WHf$_{3}$S$_{4}$Se$_{4}$ in Cc, No. 9
functional: PET-MAD-S 1.6 (machine-learned potential)
bulk modulus: 44 GPa

CuTi$_{2}$Te$_{4}$ in C2/m, No. 12
functional: r2SCAN meta-GGA
bulk modulus: 55 GPa

Zn$_{2}$Hg$_{2}$S$_{3}$Te in R3m, No. 160
functional: PET-MAD-S 1.6 (machine-learned potential)
bulk modulus: 56 GPa

LiCd$_{2}$AlTe$_{4}$ in I$\bar{4}$2m, No. 121
functional: MACE-MPA-0+D3(BJ) (machine-learned potential)
bulk modulus: 34 GPa